First-principles data

V2MnCoSb2 (R3m); r2SCAN; electron effective mass 0.57 electron masses
In2GaAlO6 (#146); AM05; electron effective mass 0.21 electron masses
Ag5Cl3Br2 (Immm); GFN1-xTB (tight binding); electron effective mass 0.69 electron masses
Ti2Pt2GeSi (#160); PW91; electron effective mass 0.54 electron masses
Ba2NaAgCu2O4 (#2); PBE (remark: doubtful); electron effective mass 1.13 electron masses
In3Al3As5P (#8); r2SCAN; electron effective mass 0.10 electron masses
Y3InAl4O12 (R3); PBEsol; electron effective mass 0.43 electron masses
NaLiH4O2Cl2 (#63); PBE; electron effective mass 0.47 electron masses
BiSbSeTe2 (#160), nanosheet, 2-layer; PBE+D3(BJ); electron effective mass 0.09 electron masses
Cd3F2Br3Cl (#42); PBE; electron effective mass 0.28 electron masses
Hf2ZrS2Se4 (#8), nanosheet, 1 layer thick; optB88-vdW (remark: doubtful); electron effective mass 0.40 electron masses
MgZn4CdO6 (#8); PBEsol; electron effective mass 0.15 electron masses
Ga2Al3InP4As2 (#8); PBE+D3(BJ) (remark: doubtful); electron effective mass 0.17 electron masses
Sr4Hf2ZrTiO12 (#83); PBEsol (remark: doubtful); electron effective mass 0.74 electron masses
Cu4Mn2SiGeS8 (Pm); PBE (remark: doubtful); electron effective mass 1.34 electron masses
YScInN3 (#156); r2SCAN; electron effective mass 0.49 electron masses